DFT results

When a neutral Ca-on-La antisite defect in CaLa2InO (space group No. 123) (periodic cell with 30 atoms) is calculated with r²SCAN+D3(BJ), the electronic density of states near the Fermi level (within about 0.4 eV) is 0.498 states/eV per atom.
When an Ag-for-Ni substitution in ScNi2Zn10 (space group No. 2) (substituted fraction x = 1/4) is calculated with HSE03, the electronic density of states near the Fermi level (within about 0.4 eV) is 0.359 states/eV per atom.
When a Zn-for-Al substitution (next to 10 Al) in LaMnAl11 (space group No. 2) (substituted fraction x = 1/22) is calculated with r2SCAN, the electronic density of states near the Fermi level (within about 0.4 eV) is 0.430 states/eV per atom.
We ran revTPSS on LaPd3RhHg (space group No. 160) and found that its electronic density of states near the Fermi level (within about 0.4 eV) is 0.714 states/eV per atom and its mixing energy relative to LaPd4Hg and LaRh4Hg in the F-43m structure is 25.75 meV/atom.
We ran AM05 on Ta substituting for Y in Mg7Y3Ru (space group P63/mmc) (1 in 12) and found that its electronic density of states near the Fermi level (within about 0.4 eV) is 0.664 states/eV per atom.
We ran r2SCAN on PtAg3 (space group No. 221) and found that its electronic density of states near the Fermi level (within about 0.4 eV) is 0.291 states/eV per atom.
When La4PtZn3 (space group No. 123) is calculated with HSE06, the electronic density of states near the Fermi level (within about 0.4 eV) is 0.704 states/eV per atom.
When Ni7Ge (space group No. 225) is calculated with r2SCAN, the electronic density of states near the Fermi level (within about 0.4 eV) is 0.939 states/eV per atom, the spin polarization P close to the Fermi level is -59.90 % and the largest on-site spin moment is 0.783 μB.